Simulation summary

CaSnO3/KNbO3 heterojunction on a (001) KTaO3 substrate by a dielectric-dependent hybrid+SOC → valence-band edge of CaSnO3 above that of KNbO3 -0.818 eV, calculated Eg(CaSnO3) 4.827 eV, calculated Eg(KNbO3) 2.902 eV